Calculated properties

1. Ir7NiSnGe3 (space group Cm): HSEsol (remark: doubtful: it includes the strain energy of another functional's geometry) mixing energy relative to Ir7NiGe4 and Ir7NiSn4 in the C2/m structure 18.83 meV/atom
2. Ir7NiSn2Ge2 (space group Cm): HSEsol (remark: doubtful: it includes the strain energy of another functional's geometry) mixing energy relative to Ir7NiGe4 and Ir7NiSn4 in the C2/m structure 9.783 meV/atom
3. Ir7NiSn3Ge (space group Cm, #8): HSEsol (remark: doubtful: it includes the strain energy of another functional's geometry) mixing energy relative to Ir7NiGe4 and Ir7NiSn4 in the C2/m structure 18.84 meV/atom